Formula, Space group, Functional, K0 [GPa]
CuAg3Zn2Zr2Se8, "C2, monoclinic", PET-OMat-S (machine-learned potential), 49